Computed values

a mean-field microkinetic model on optB88-vdW//rev-vdW-DF2 (worse than guessing on published processes) predicts that Ir-on-Ir(111) thermal ALD (CpIr(cod) → HI → H2) (doses: 10 Pa for 2 s then 100 Pa for 10 s then 100 Pa for 10 s, with 5 s purges, cod: 1,5-cyclooctadiene) (remark: this model missed its lab check; the model has no sink for the precursor's carbon, so any that stays limits growth; no growth of Ir; that may be false, as this functional puts deposition too far uphill) has a net Ir growth per cycle (100 °C) of 0.00 atoms/nm².
a mean-field microkinetic model on rev-vdW-DF2 (worse than guessing on published processes) predicts that IrSi thermal ALD (surface: Si-terminated IrSi(011), axes: b < a < c, pulse 1: Ir(acac)(CO)2, pulse 2: Si3H8) (doses: 10 Pa for 2 s then 100 Pa for 10 s, with 5 s purges, acac: acetylacetonate) (remark: this model missed its lab check; growth from the precursor alone may be false; the precursor already loosens a ligand as it lands; the model has no sink for the precursor's carbon, so any that stays limits growth; saturation is unsure, as dense layers rebuild the surface; self-limited growth, off the film's composition) has a net Ir growth per cycle (300 °C) of 5.8 atoms/nm² and a net Si growth per cycle (300 °C) of 9.7 atoms/nm².